When CuSe3O9 (space group No. 9) is calculated with r2SCAN meta-GGA, the elastic constant (C44) is 15.4 GPa, the elastic constant (C55) is 13.5 GPa, the elastic constant (C66) is 14.1 GPa, the elastic constant (C15) is -12.6 GPa, the elastic constant (C25) is 2.9 GPa and the elastic constant (C35) is 0.4 GPa.